Computed values

1. orthorhombic BaZnF$_{4}$(010) covered by cubic LiF(100): r2SCAN+rVV10 with HSE06 band edges VBO (LiF − BaZnF$_{4}$) -0.240 eV, CBO (LiF − BaZnF$_{4}$) 4.44 eV